A surface Al atom (bonded to 7 Al, and to Si of the adsorbate; 0.3 Å above the adsorbate-free surface's top heavy atom) beside the adsorbed product of the step SiHMe3 → SiMe3* + H* on pristine Al(111) (adsorbed at a surface density of 0.91 × 10¹⁴ per cm²) was studied in RPBE ΔSCF on r²SCAN+rVV10 geometries (remark: its lab check passed, but had no case like this; the product may have lower forms), where its Al 2p3/2 BE (vs. EF, one-point calibration to experiment) equals 72.63 eV and its Al 2p3/2 chemical shift referenced to the substrate's own Al 2p3/2 line equals -0.01 eV. An Al atom (bonded to 3 Cl, and to 2 N of the surface) of intact adsorbed AlCl3 on (10-10) surface of AlN with one NH2 group bound to each outermost aluminum atom and one hydrogen atom to each outermost nitrogen atom (adsorbed at a surface density of 1.08 × 10¹⁴ per cm²) was studied in r²SCAN ΔSCF on r²SCAN+rVV10 geometries (remark: its lab check passed, but had no case like this; its calibration, in a metal, may not carry over), where its BE(Al 2p3/2) relative to E_vac of the surface prior to adsorption (single-line experimental calibration) equals 78.44 eV.